Calculated properties

| Crystal | Symmetry | Theory | Remark | E_f [eV/atom] | experiment |
|---|---|---|---|---|---|
| In2Sc4GaN7 | Imm2 | MACE-MPA-0 (machine-learned potential) | - | -1.01 | - |
| AuBiH4 | Cmmm | revTPSS | doubtful: it includes the strain energy of another functional's geometry | 0.58 | - |
| SnSiO3 | P2/c | PBE | doubtful: it includes the strain energy of another functional's geometry | -2.11 | - |
| InN | F-43m | PBE+D3(BJ) | - | 0.03 | InN (P63mc): formation enthalpy = -4.8 kcal/mol (298 K) |
| LiBi8InTe14 | P2/m | PET-OMat-S+D3(BJ) (machine-learned potential) | - | -0.28 | - |
| NbWC | P3m1 | r2SCAN | doubtful: it includes the strain energy of another functional's geometry | -0.36 | - |
| Ni7Si4 | P-6m2 | PBEsol | - | -0.55 | - |
| W3MoSe6Te2 | Pm | PBE+D3(BJ) | - | -0.46 | - |